DFT results

LAK on r2SCAN geometries gives an O atom (bonded to 4 In; to 4 In and 1 Ga without the defect; 3.04 Å from the defect) at interstitial H (charge -1; as a hydroxyl; nearest metals Ga at 2.5 Å, Ga at 2.5 Å, In at 2.5 Å, In at 2.6 Å and In at 2.7 Å) in non-crystalline In-Ga oxide of metal composition In:Ga = 3:1 (remark: such values missed their lab check; a learned potential made the glass; metals trap two of the electrons, and in HSE06 such forms are almost never as stable as charge +1) a C_Q(¹⁷O) of 3.87 MHz.
LAK on r2SCAN geometries gives an O atom (neighbours Zn at 1.90 Å (which has 4 O), Zn at 1.95 Å (4 O), Zn at 2.13 Å (4 O), In at 2.15 Å (6 O); 2.44 Å from the defect) at interstitial H (charge -1; as H on metal; nearest metals Zn at 1.7 Å, Zn at 1.7 Å, Zn at 2.6 Å, Zn at 2.6 Å and Zn at 2.7 Å) in non-crystalline In-Zn oxide of metal composition In:Zn = 1:3 (remark: such values missed their lab check; a learned potential made the glass; usually not the lowest form at this charge) a C_Q(¹⁷O) of -1.02 MHz and a quadrupolar asymmetry parameter η_Q of 0.50.
LAK on r2SCAN geometries predicts that an O atom (bonded to 1 In, 1 Ga and 1 Zn; 3.20 Å from the defect) at interstitial H (charge -1; as H on metal; nearest metals In at 1.7 Å, Zn at 2.5 Å, Ga at 2.7 Å, Ga at 2.7 Å and Ga at 3.6 Å) in amorphous InGaZnO4 (cooled at 3 K/ps) (remark: such values missed their lab check; a learned potential made the glass; usually not the lowest form at this charge; includes a lasting rearrangement of the glass) has a C_Q(¹⁷O) of 2.94 MHz.
HSE06 on r2SCAN geometries predicts that an O atom (bonded to 2 In and 2 Zn at 2.08 to 2.13 Å) in amorphous phase of In-Ga-Zn-O with 3:1:1 cation stoichiometry (pristine, quenched model 4) (remark: such values missed their lab check; a learned potential made the glass) has a C_Q(¹⁷O) of 4.45 MHz.
LAK on r2SCAN geometries gives an O atom (bonded to 1 Ga and 3 Zn; 2.73 Å from the defect) at an O vacancy (charge +2; the missing O was bonded to 1 Ga and 3 Zn; nearest metals Zn at 1.9 Å, Zn at 2.4 Å, Ga at 2.8 Å, Zn at 3.0 Å and Zn at 3.1 Å) in amorphous phase of In-Ga-Zn-O with 1:3:6 cation stoichiometry (remark: such values missed their lab check; a learned potential made the glass) a C_Q(¹⁷O) of 4.67 MHz.
HSE06 on r2SCAN geometries gives an O atom (bonded to 2 In and 2 Zn; 3.20 Å from the defect) at an O vacancy (charge +2; the missing O was bonded to 3 In and 1 Zn; nearest metals In at 2.4 Å, In at 2.5 Å, Zn at 2.7 Å, In at 2.9 Å and Zn at 3.1 Å) in amorphous phase of In-Ga-Zn-O with 5:1:6 cation stoichiometry (remark: such values missed their lab check; a learned potential made the glass) a C_Q(¹⁷O) of -2.79 MHz.
LAK on r2SCAN geometries gives an O atom (bonded to 3 In and 1 Zn at 1.98 to 2.19 Å) in amorphous phase of In-Ga-Zn-O with 4:2:3 cation stoichiometry (pristine, quenched model 4) (remark: such values missed their lab check; a learned potential made the glass) a C_Q(¹⁷O) of -2.65 MHz.
r2SCAN meta-GGA gives an O atom (bonded to 1 In and 2 Ga; 2.33 Å from the defect) at interstitial H (charge +1; as a hydroxyl; nearest metals Ga at 2.5 Å, In at 2.7 Å, Ga at 2.8 Å, Zn at 2.8 Å and In at 2.9 Å) in amorphous phase of In-Ga-Zn-O with 2:2:1 cation stoichiometry (remark: such values missed their lab check; a learned potential made the glass; the sign means little, as η is near 1) a C_Q(¹⁷O) of -4.93 MHz and a quadrupolar asymmetry parameter η_Q of 0.92.
r2SCAN meta-GGA predicts that an O atom (bonded to 1 In and 2 Ga; 2.81 Å from the defect) at interstitial H (charge +1; as a hydroxyl; nearest metals Ga at 2.4 Å, In at 2.6 Å, In at 2.6 Å, Zn at 2.7 Å and In at 2.8 Å) in amorphous phase of In-Ga-Zn-O with 3:1:2 cation stoichiometry (remark: such values missed their lab check; a learned potential made the glass) has a C_Q(¹⁷O) of 4.86 MHz and a quadrupolar asymmetry parameter η_Q of 0.29.
HSE06 on r2SCAN geometries gives an O atom (bonded to 1 In, 1 Ga and 2 Zn at 1.88 to 2.21 Å) in amorphous In-Ga-Zn oxide (In:Ga:Zn = 2:1:3) (defect-free, quenched sample 1) (remark: such values missed their lab check; a learned potential made the glass) a C_Q(¹⁷O) of 2.66 MHz.
HSE06 on r2SCAN geometries predicts that an O atom (bonded to 1 In and 2 Ga; 3.64 Å from the defect) at interstitial H (charge -1; as H on metal; nearest metals Zn at 1.6 Å, Ga at 1.8 Å, Ga at 2.7 Å, Ga at 3.4 Å and Ga at 3.4 Å) in amorphous phase of In-Ga-Zn-O with 1:4:1 cation stoichiometry (remark: such values missed their lab check; a learned potential made the glass; usually not the lowest form at this charge) has a C_Q(¹⁷O) of 5.70 MHz.
r2SCAN meta-GGA predicts that an O atom (bonded to 2 In and 2 Ga at 1.94 to 2.21 Å) in non-crystalline In-Ga oxide of metal composition In:Ga = 1:2 (pristine, quenched model 1) (remark: such values missed their lab check; a learned potential made the glass) has a C_Q(¹⁷O) of 1.82 MHz and a quadrupolar asymmetry parameter η_Q of 0.19.
r2SCAN meta-GGA gives an O atom (bonded to 1 Ga and 2 Zn; 3.76 Å from the defect) at an O vacancy (charge 0; the missing O was bonded to 1 Ga and 2 Zn; nearest metals Ga at 1.4 Å, Zn at 1.6 Å, Zn at 2.2 Å, Ga at 3.1 Å and Ga at 3.5 Å) in amorphous Ga-Zn oxide (Ga:Zn = 1:1) (remark: such values missed their lab check; a learned potential made the glass) a C_Q(¹⁷O) of 4.59 MHz and a quadrupolar asymmetry parameter η_Q of 0.44.
r2SCAN meta-GGA predicts that an O atom (bonded to 3 In; 3.86 Å from the defect) at interstitial H (charge +1; as a hydroxyl; nearest metals Zn at 2.5 Å, In at 2.6 Å, Ga at 2.6 Å, In at 2.7 Å and In at 3.0 Å) in amorphous phase of In-Ga-Zn-O with 4:1:1 cation stoichiometry (remark: such values missed their lab check; a learned potential made the glass; the sign means little, as η is near 1) has a C_Q(¹⁷O) of 5.16 MHz and a quadrupolar asymmetry parameter η_Q of 0.94.
r2SCAN meta-GGA gives an O atom (bonded to 3 In and 1 Zn; 2.97 Å from the defect) at an O vacancy holding one H (charge +1; as H on metal; the missing O was bonded to 3 In and 1 Zn; nearest metals In at 2.0 Å, In at 2.3 Å, In at 2.5 Å, Zn at 2.6 Å and Zn at 2.6 Å) in non-crystalline In-Zn oxide of metal composition In:Zn = 1:1 (remark: such values missed their lab check; a learned potential made the glass) a C_Q(¹⁷O) of 1.46 MHz and a quadrupolar asymmetry parameter η_Q of 0.84.
LAK on r2SCAN geometries predicts that an O atom (bonded to 2 In and 2 Ga; 3.09 Å from the defect) at an O vacancy holding two H (charge 0; as two H on metals; the missing O was bonded to 1 In, 1 Ga and 2 Zn; nearest metals Zn at 1.7 Å, Ga at 1.9 Å, Zn at 2.3 Å, In at 2.4 Å and Zn at 3.5 Å) in amorphous phase of In-Ga-Zn-O with 1:3:2 cation stoichiometry (remark: such values missed their lab check; a learned potential made the glass) has a C_Q(¹⁷O) of 1.49 MHz.
r2SCAN with semicore states gives an O atom (bonded to 2 In and 2 Zn at 1.94 to 2.20 Å) in amorphous In-Zn oxide (In:Zn = 1:2) (defect-free, quenched sample 2) (remark: such values missed their lab check; a learned potential made the glass; the sign means little, as η is near 1) a C_Q(¹⁷O) of -1.29 MHz.
r2SCAN meta-GGA gives an O atom (bonded to 1 Ga and 3 Zn; 2.74 Å from the defect) at an O vacancy holding one H (charge +1; as H on metal; the missing O was bonded to 1 In and 2 Zn; nearest metals Zn at 1.8 Å, In at 2.0 Å, Zn at 2.8 Å, Zn at 2.9 Å and Zn at 3.0 Å) in amorphous phase of In-Ga-Zn-O with 1:1:2 cation stoichiometry (remark: such values missed their lab check; a learned potential made the glass) a C_Q(¹⁷O) of 2.91 MHz and a quadrupolar asymmetry parameter η_Q of 0.40.
r2SCAN meta-GGA gives an O atom (bonded to 1 In, 1 Ga and 2 Zn; 3.25 Å from the defect) at an O vacancy (charge 0; the missing O was bonded to 4 Zn; nearest metals Zn at 1.5 Å, Zn at 1.8 Å, Zn at 1.9 Å, Zn at 2.8 Å and Zn at 3.3 Å) in amorphous phase of In-Ga-Zn-O with 1:1:4 cation stoichiometry (remark: such values missed their lab check; a learned potential made the glass) a C_Q(¹⁷O) of -2.81 MHz and a quadrupolar asymmetry parameter η_Q of 0.45.
r2SCAN meta-GGA gives an O atom (bonded to 3 Ga; 3.29 Å from the defect) at an O vacancy holding one H (charge -1; as H on metal; the missing O was bonded to 3 Ga; nearest metals Ga at 1.7 Å, Ga at 1.9 Å, Ga at 2.3 Å, Ga at 3.4 Å and Ga at 3.6 Å) in amorphous Ga₂O₃ (remark: such values missed their lab check; a learned potential made the glass; metals trap two of the electrons, and in HSE06 such forms are almost never as stable as charge +1) a C_Q(¹⁷O) of 4.87 MHz and a quadrupolar asymmetry parameter η_Q of 0.20.
r2SCAN meta-GGA predicts that an O atom (bonded to 4 In; 2.82 Å from the defect) at interstitial H (charge -1; as H on metal; nearest metals In at 1.8 Å, Ga at 2.3 Å, Ga at 2.9 Å, In at 3.0 Å and Ga at 3.2 Å) in non-crystalline In-Ga oxide of metal composition In:Ga = 1:1 (remark: such values missed their lab check; a learned potential made the glass; usually not the lowest form at this charge; the sign means little, as η is near 1) has a C_Q(¹⁷O) of -2.49 MHz and a quadrupolar asymmetry parameter η_Q of 0.97.
HSE06 on r2SCAN geometries predicts that an O atom (bonded to 2 In and 1 Ga; 3.52 Å from the defect) at interstitial H (charge +1; as a hydroxyl; nearest metals Zn at 2.4 Å, Ga at 2.4 Å, In at 2.4 Å, Ga at 2.8 Å and In at 2.8 Å) in amorphous phase of In-Ga-Zn-O with 1:2:1 cation stoichiometry (remark: such values missed their lab check; a learned potential made the glass) has a C_Q(¹⁷O) of 3.67 MHz.
LAK on r2SCAN geometries predicts that an O atom (bonded to 1 In and 2 Ga; 3.43 Å from the defect) at an O vacancy (charge +2; the missing O was bonded to 2 In and 1 Ga; nearest metals In at 2.2 Å, Ga at 2.9 Å, Zn at 3.2 Å, In at 3.4 Å and Ga at 3.8 Å) in amorphous In-Ga-Zn oxide (In:Ga:Zn = 2:1:1) (remark: such values missed their lab check; a learned potential made the glass) has a C_Q(¹⁷O) of 4.97 MHz.
HSE06 on r2SCAN geometries gives an O atom (of a hydroxyl; neighbours Ga at 1.86 Å (which has 4 O), Ga at 2.18 Å (5 O); H at 0.990 Å; 0.99 Å from the defect) at interstitial H (charge -1; as a hydroxyl; nearest metals Ga at 2.5 Å, Ga at 2.6 Å, Ga at 2.6 Å, In at 2.9 Å and In at 2.9 Å) in amorphous phase of In-Ga-Zn-O with 2:3:1 cation stoichiometry (remark: such values missed their lab check; a learned potential made the glass; it may ionize in a larger cell; metals trap two of the electrons, and in HSE06 such forms are almost never as stable as charge +1) a C_Q(¹⁷O) of 5.14 MHz and a quadrupolar asymmetry parameter η_Q of 0.83.
HSE06 on r2SCAN geometries gives an O atom (bonded to 3 Zn; 2.79 Å from the defect) at an O vacancy (charge 0; the missing O was bonded to 1 Ga and 2 Zn; nearest metals Zn at 1.3 Å, Ga at 1.8 Å, Zn at 2.8 Å, Ga at 3.0 Å and Zn at 3.1 Å) in non-crystalline Ga-Zn oxide of metal composition Ga:Zn = 2:1 (remark: such values missed their lab check; a learned potential made the glass; includes a lasting rearrangement of the glass) a C_Q(¹⁷O) of 4.62 MHz.